Computed values

| Crystal | Symmetry | Method | K_0 [GPa] |
|---|---|---|---|
| monoclinic BeK2O2 | P21/c | DFT-r2SCAN | 40 |
| rhombohedral molybdenum sulfide selenide | R3m | r2SCAN+D4 | 49 |
| orthorhombic In4AgBa | Cmcm | DFT-r2SCAN | 44 |
| monoclinic Rh7Ru3 | C2/m | DFT-r2SCAN | 298 |